DFT results

* 4H-Au (P6_3/mmc): PBE (remark: doubtful) ⟨v_F⟩ 13.10 10⁵ m/s
* Ta2Al3 (P4/m), on the lattice of Ta2Ga3: PBEsol DOS within ~0.2 eV of E_F 0.421 states/eV per atom, VRH shear modulus G 89.63 GPa, VRH Young's modulus 226.9 GPa, C11 267.1 GPa, C12 101.9 GPa, C13 120.2 GPa
* In3Sb2As (I-4m2): r2SCAN+D4 ΔH_f -0.25 eV per atom
* RuB2 (Pmmn), +1% uniaxial strain along [001]: AM05 DOS within ~0.2 eV of E_F 0.217 states/eV per atom
* ThCr2Si2-type BaCo2As2 (I4/mmm): LDA DOS(E_F) 0.794 states/eV per atom, spin polarisation near the Fermi level 18.67 %, maximum atom-resolved spin moment 0.434 μ_B
* Sn3GeO8 (I-42m): LDA theoretical E_g^dir 1.030 eV
* CsAlSiO4 (P6_3): mBJ theoretical bandgap energy 7.16 eV
* TiPt2PdSi4 (Pm), -3% isotropic strain within the (001) plane: r2SCAN DOS within ~0.2 eV of E_F 0.505 states/eV per atom, strain energy 23.27 meV atom⁻¹, average in-plane stress (tensile positive) -8.437 GPa